{"formula": "V₂Bi₂₄O₄₁", "sg": "P222", "xc": "r²SCAN", "max. k_t² [%]": 0.7, "largest d33 over all crystal orientations [pC/N]": 11.6, "highest longitudinal piezoelectric stress constant [C/m2]": 0.51, "maximum e31,f [C/m2]": 1.25, "maximum longitudinal piezoelectric voltage coefficient [mV m/N]": 26.2, "maximum piezoelectric energy-harvesting FOM (e31,f)²/(ε_0ε_r) [GPa]": 2.9}
{"formula": "zinc-blende beryllium polonide", "xc": "r²SCAN", "max. k_t² [%]": 1.4, "largest d33 over all crystal orientations [pC/N]": 4.2, "highest longitudinal piezoelectric stress constant [C/m2]": 0.36, "maximum e31,f [C/m2]": 0.31, "maximum longitudinal piezoelectric voltage coefficient [mV m/N]": 47.7, "maximum piezoelectric energy-harvesting FOM (e31,f)²/(ε_0ε_r) [GPa]": 1.1}
{"formula": "K2CdSnO4", "sg": "C2", "xc": "r²SCAN", "max. k_t² [%]": 20.1, "largest d33 over all crystal orientations [pC/N]": 65.5, "highest longitudinal piezoelectric stress constant [C/m2]": 1.06, "maximum e31,f [C/m2]": 1.89, "maximum longitudinal piezoelectric voltage coefficient [mV m/N]": 399.5, "maximum piezoelectric energy-harvesting FOM (e31,f)²/(ε_0ε_r) [GPa]": 28.9}
{"formula": "Fe₂Ca₁₁N₁₀", "sg": "Cm", "xc": "r²SCAN, with HSE06's ε∞", "max. k_t² [%]": 6.5, "maximum longitudinal piezoelectric voltage coefficient [mV m/N]": 89.0, "maximum thickness-shear electromechanical coupling coefficient k² [%]": 4.4}
{"formula": "Mg3Hg2Se5", "sg": "I-4m2", "xc": "r²SCAN+rVV10", "max. k_t² [%]": 1.5, "largest d33 over all crystal orientations [pC/N]": 8.0, "highest longitudinal piezoelectric stress constant [C/m2]": 0.36, "maximum e31,f [C/m2]": 0.34, "maximum longitudinal piezoelectric voltage coefficient [mV m/N]": 75.4, "maximum piezoelectric energy-harvesting FOM (e31,f)²/(ε_0ε_r) [GPa]": 1.1}
{"formula": "BaZnO2", "sg": "P3121", "xc": "r²SCAN+rVV10", "max. k_t² [%]": 3.4, "largest d33 over all crystal orientations [pC/N]": 11.7, "highest longitudinal piezoelectric stress constant [C/m2]": 0.75, "maximum e31,f [C/m2]": 1.18, "maximum longitudinal piezoelectric voltage coefficient [mV m/N]": 90.0, "maximum piezoelectric energy-harvesting FOM (e31,f)²/(ε_0ε_r) [GPa]": 12.0}
{"formula": "CaZn7O8", "sg": "P3m1", "xc": "r²SCAN", "max. k_t² [%]": 10.8, "largest d33 over all crystal orientations [pC/N]": 16.2, "highest longitudinal piezoelectric stress constant [C/m2]": 1.35, "maximum e31,f [C/m2]": 1.37, "maximum longitudinal piezoelectric voltage coefficient [mV m/N]": 142.7, "maximum piezoelectric energy-harvesting FOM (e31,f)²/(ε_0ε_r) [GPa]": 20.2}
{"formula": "MoV₃O₆", "sg": "R3", "xc": "r²SCAN+U+rVV10, with HSE06's ε∞", "max. k_t² [%]": 0.6, "maximum longitudinal piezoelectric voltage coefficient [mV m/N]": 12.3, "maximum piezoelectric energy-harvesting FOM (e31,f)²/(ε_0ε_r) [GPa]": 0.2, "maximum thickness-shear electromechanical coupling coefficient k² [%]": 0.5}
{"formula": "GdK₃I₆", "sg": "P2₁/c", "xc": "a symmetry test for piezoelectricity", "max. k_t² [%]": 0.0, "largest d33 over all crystal orientations [pC/N]": 0.0, "magnitude of d33 along [001] [pC/N]": 0.0, "highest longitudinal piezoelectric stress constant [C/m2]": 0.00, "maximum e31,f [C/m2]": 0.00, "maximum longitudinal piezoelectric voltage coefficient [mV m/N]": 0.0}
{"formula": "BaGeTeO₆", "sg": "P312", "xc": "r²SCAN", "max. k_t² [%]": 0.0, "largest d33 over all crystal orientations [pC/N]": 1.0, "highest longitudinal piezoelectric stress constant [C/m2]": 0.09, "maximum e31,f [C/m2]": 0.16, "maximum longitudinal piezoelectric voltage coefficient [mV m/N]": 10.9, "maximum piezoelectric energy-harvesting FOM (e31,f)²/(ε_0ε_r) [GPa]": 0.3}
{"formula": "benitoite-type barium zirconium trisilicate", "xc": "r²SCAN", "max. k_t² [%]": 0.2, "largest d33 over all crystal orientations [pC/N]": 1.6, "highest longitudinal piezoelectric stress constant [C/m2]": 0.17, "maximum e31,f [C/m2]": 0.24, "maximum longitudinal piezoelectric voltage coefficient [mV m/N]": 20.9, "maximum piezoelectric energy-harvesting FOM (e31,f)²/(ε_0ε_r) [GPa]": 0.7}
{"formula": "Fe₄Li₈O₁₁", "sg": "P1", "xc": "r²SCAN+U+rVV10, with HSE06's ε∞", "max. k_t² [%]": 0.9, "maximum longitudinal piezoelectric voltage coefficient [mV m/N]": 30.3, "maximum piezoelectric energy-harvesting FOM (e31,f)²/(ε_0ε_r) [GPa]": 1.1, "maximum thickness-shear electromechanical coupling coefficient k² [%]": 1.6}
{"formula": "LiNbO3-type ScFeO₃", "xc": "r²SCAN+U, with HSE06's ε∞", "max. k_t² [%]": 3.7, "maximum longitudinal piezoelectric voltage coefficient [mV m/N]": 28.1, "maximum piezoelectric energy-harvesting FOM (e31,f)²/(ε_0ε_r) [GPa]": 0.3, "maximum thickness-shear electromechanical coupling coefficient k² [%]": 1.4}
{"formula": "Ni₂LiH₃P₄O₁₄", "sg": "Cc", "xc": "r²SCAN+U, with HSE06's ε∞", "max. k_t² [%]": 5.1, "maximum longitudinal piezoelectric voltage coefficient [mV m/N]": 87.2, "maximum piezoelectric energy-harvesting FOM (e31,f)²/(ε_0ε_r) [GPa]": 0.8, "maximum thickness-shear electromechanical coupling coefficient k² [%]": 1.4}
{"formula": "KNa2ErI6", "sg": "C2", "xc": "r²SCAN+rVV10", "max. k_t² [%]": 0.4, "largest d33 over all crystal orientations [pC/N]": 3.5, "highest longitudinal piezoelectric stress constant [C/m2]": 0.08, "maximum e31,f [C/m2]": 0.08, "maximum longitudinal piezoelectric voltage coefficient [mV m/N]": 62.8, "maximum piezoelectric energy-harvesting FOM (e31,f)²/(ε_0ε_r) [GPa]": 0.1}
{"formula": "B3 magnesium monoxide", "xc": "r²SCAN", "max. k_t² [%]": 6.3, "largest d33 over all crystal orientations [pC/N]": 5.1, "highest longitudinal piezoelectric stress constant [C/m2]": 0.90, "maximum e31,f [C/m2]": 0.78, "maximum longitudinal piezoelectric voltage coefficient [mV m/N]": 90.9, "maximum piezoelectric energy-harvesting FOM (e31,f)²/(ε_0ε_r) [GPa]": 12.1}
{"formula": "MoMg₃N₄", "sg": "Pmn2₁", "xc": "r²SCAN", "max. k_t² [%]": 10.5, "largest d33 over all crystal orientations [pC/N]": 15.3, "highest longitudinal piezoelectric stress constant [C/m2]": 1.33, "maximum e31,f [C/m2]": 1.30, "maximum longitudinal piezoelectric voltage coefficient [mV m/N]": 125.3, "maximum piezoelectric energy-harvesting FOM (e31,f)²/(ε_0ε_r) [GPa]": 15.7}
{"formula": "BaFe₂O₄ (barium monoferrite)", "sg": "Cmc2₁", "xc": "r²SCAN+U, with HSE06's ε∞", "max. k_t² [%]": 3.7, "maximum longitudinal piezoelectric voltage coefficient [mV m/N]": 80.9, "maximum piezoelectric energy-harvesting FOM (e31,f)²/(ε_0ε_r) [GPa]": 2.2, "maximum thickness-shear electromechanical coupling coefficient k² [%]": 3.1}
{"formula": "CdNi2TeO6", "sg": "R3", "xc": "r²SCAN+U, with HSE06's ε∞", "max. k_t² [%]": 1.2, "maximum longitudinal piezoelectric voltage coefficient [mV m/N]": 47.3, "maximum piezoelectric energy-harvesting FOM (e31,f)²/(ε_0ε_r) [GPa]": 5.3, "maximum thickness-shear electromechanical coupling coefficient k² [%]": 4.3}
{"formula": "Ga₂ZnGeN₄", "sg": "Pmn2₁", "xc": "r²SCAN", "max. k_t² [%]": 1.3, "largest d33 over all crystal orientations [pC/N]": 2.5, "highest longitudinal piezoelectric stress constant [C/m2]": 0.71, "maximum e31,f [C/m2]": 0.59, "maximum longitudinal piezoelectric voltage coefficient [mV m/N]": 25.6, "maximum piezoelectric energy-harvesting FOM (e31,f)²/(ε_0ε_r) [GPa]": 3.7}
{"formula": "ZnScGaO4", "sg": "R3m", "xc": "r²SCAN", "max. k_t² [%]": 0.5, "largest d33 over all crystal orientations [pC/N]": 2.8, "highest longitudinal piezoelectric stress constant [C/m2]": 0.46, "maximum e31,f [C/m2]": 0.47, "maximum longitudinal piezoelectric voltage coefficient [mV m/N]": 22.8, "maximum piezoelectric energy-harvesting FOM (e31,f)²/(ε_0ε_r) [GPa]": 1.8}
{"formula": "NaO₃ (sodium ozonide)", "sg": "Imm2", "xc": "r²SCAN, with HSE06's ε∞", "max. k_t² [%]": 14.9, "maximum longitudinal piezoelectric voltage coefficient [mV m/N]": 464.4, "maximum piezoelectric energy-harvesting FOM (e31,f)²/(ε_0ε_r) [GPa]": 6.6, "maximum thickness-shear electromechanical coupling coefficient k² [%]": 21.0}